Calculated properties

formula, symmetry, case, theory, result, measured
orthorhombic Bi3TaO7, "C2221, #20", -, DD-r²SCANH with spin-orbit coupling, theoretical VBM–CBM gap 3.35 eV, -
Fe2ZnAl3, Amm2, no spin, r2SCAN, ρ 5.73 g/cc; E_coh per atom 3.67 eV per atom; Fermi-level density of states 0.441 per eV per atom, -
trigonal CdTiSnSe4Br2, "P3m1, #156", -, r²SCAN+rVV10, total magnetic moment per atom 0.00 μB/atom, -
tetragonal La2SnO, "P4/nmm, #129", spin-orbit: if heavy, "Ziman's formula (on r²SCAN's electron-phonon coupling, with PBEsol's spin-orbit correction)", r2SCAN phonon-limited temperature coefficient of resistivity α at room temperature with any correction for spin-orbit coupling 0.367 % per K, -
tetragonal AgInSiSe4(112) surface, "I-4, #82", -, r²SCAN+rVV10, surface formation energy 0.58 J m⁻², -
monoclinic NaAgCu2O4, "C2/m, #12", -, r²SCAN+U, formation enthalpy -0.81 eV per atom, -
monoclinic AuZn2InSb8, "P21, #4", "temperature: 600, bands: hse06, carriers: holes, doping: 19", perturbation theory (r²SCAN), high-frequency dielectric constant used as input to AMSET 16.2, -
tetragonal ReRu2Al3Ge2, "P-4n2, #118", -, "r²SCAN, with independent particles", k_film(193 nm) 2.79; film refractive index at 193 nm 2.30; absorber thickness for OD = 3 at λ = 193 nm 37 nm, -
cubic Lu3HfN4, "Pm-3m, #221", -, r2SCAN, "√⟨v_F²⟩ 9.88 10⁵ m/s; ħω_p,a 4.99 eV; ωp,b 4.99 eV; ħω_p,c 4.99 eV", -
CsAuSiP2, Cmme, -, r2SCAN, B0 28 GPa, -
hexagonal ZrNi2Be3, "P6/mmm, #191", -, r²SCAN+rVV10, B0 165 GPa, -
tetragonal LiAl3Sb2Te2, "P-4m2, #115", -, r²SCAN+rVV10, B0 42 GPa, -
orthorhombic SiB4O8, "Pba2, #32", -, r2SCAN, volume 9.0 A^3/atom, -
monoclinic Cs3K2SnP3, "P21/c, #14", -, r²SCAN+rVV10, volume 33.3 A^3/atom, -
monoclinic Na2CuTiO4, "C2/m, #12", -, r²SCAN+U, B0 113 GPa, -
monoclinic scandium disilicate, "P21/c, #14", -, r²SCAN+rVV10, ρ 3.46 g/cc; E_coh per atom 6.86 eV per atom, Sc2Si2O7 (C2/m): density = 3.39 g/cm³